Simulation summary

HSE run on 4H-SiC, Cl_C-B_C, most stable configuration of each charge state (remark: not checked against measurements) finished: lowest principal value of the elastic dipole tensor for q = +2, E_F = E_VBM (positive = expansive) = 14.5 eV, elastic dipole P_mid (intermediate eigenvalue, positive for outward expansion of the crystal), charge +2, E_F = VBM = 25.1 eV, P_max(q = +2, E_F = E_VBM), largest eigenvalue of the elastic dipole tensor (positive = expansion) = 25.6 eV
r²SCAN run on wurtzite GaN, Fe_Ga-As_N, most stable configuration of each charge state (remark: not checked against measurements) finished: lowest principal value of the elastic dipole tensor for q = -1, E_F = E_VBM (positive = expansive) = 21.2 eV, elastic dipole P_mid (intermediate eigenvalue, positive for outward expansion of the crystal), charge -1, E_F = VBM = 22.4 eV, P_max(q = -1, E_F = E_VBM), largest eigenvalue of the elastic dipole tensor (positive = expansion) = 22.9 eV
HSE run on θ-Al₂O₃, Si_Al-Si_Al, most stable configuration of each charge state (remark: not checked against measurements) finished: algebraically smallest eigenvalue of P_ij, the elastic dipole tensor, in the 0 charge state (positive if the crystal expands) = -13.1 eV, intermediate eigenvalue of the elastic dipole tensor in charge state 0 (positive for lattice expansion) = -0.6 eV, highest principal component of the elastic dipole tensor, P_max (charge state 0, positive for expansion of the host) = 4.3 eV
r²SCAN run on diamond-cubic Ge, point defect Oᵢ, in the most stable geometry along its diffusion pathway (remark: this method missed its lab check) finished: algebraically smallest eigenvalue of P_ij, the elastic dipole tensor, in the 0 charge state (positive if the crystal expands) = 2.5 eV, intermediate eigenvalue of the elastic dipole tensor in charge state 0 (positive for lattice expansion) = 2.6 eV, highest principal component of the elastic dipole tensor, P_max (charge state 0, positive for expansion of the host) = 13.5 eV
HSE run on alpha-quartz GeO₂ (P3₁21), point defect Feᵢ, in the most stable geometry along its diffusion pathway (remark: a rival form or path lies close; the supercell may bias an open shell's anisotropy; not checked against measurements) finished: lowest principal value of the elastic dipole tensor for q = +2, E_F = E_VBM (positive = expansive) = -2.8 eV, elastic dipole P_mid (intermediate eigenvalue, positive for outward expansion of the crystal), charge +2, E_F = VBM = 0.8 eV, P_max(q = +2, E_F = E_VBM), largest eigenvalue of the elastic dipole tensor (positive = expansion) = 2.3 eV
DD-r2SCAN run on monoclinic Ga₂O₃, vanadium atom occupying a gallium lattice site, most stable configuration of each charge state (remark: the supercell may bias an open shell's anisotropy; not checked against measurements) finished: algebraically smallest eigenvalue of P_ij, the elastic dipole tensor, in the 0 charge state (positive if the crystal expands) = 1.9 eV, intermediate eigenvalue of the elastic dipole tensor in charge state 0 (positive for lattice expansion) = 2.5 eV, highest principal component of the elastic dipole tensor, P_max (charge state 0, positive for expansion of the host) = 3.0 eV
r²SCAN run on monoclinic ZrO₂, Sr_Zr-Al_Zr, most stable configuration of each charge state (remark: not checked against measurements) finished: lowest principal value of the elastic dipole tensor for q = -3, E_F = E_VBM (positive = expansive) = 1.2 eV, elastic dipole P_mid (intermediate eigenvalue, positive for outward expansion of the crystal), charge -3, E_F = VBM = 8.0 eV, P_max(q = -3, E_F = E_VBM), largest eigenvalue of the elastic dipole tensor (positive = expansion) = 25.9 eV
DD-r2SCAN run on ordered Hf₀.₅Zr₀.₅O₂ (Pc), v_O-La_Zr, ordered alloy, lowest-energy configuration for each charge state (remark: not checked against measurements) finished: lowest principal value of the elastic dipole tensor for q = -1, E_F = E_VBM (positive = expansive) = 8.8 eV, elastic dipole P_mid (intermediate eigenvalue, positive for outward expansion of the crystal), charge -1, E_F = VBM = 14.9 eV, P_max(q = -1, E_F = E_VBM), largest eigenvalue of the elastic dipole tensor (positive = expansion) = 16.9 eV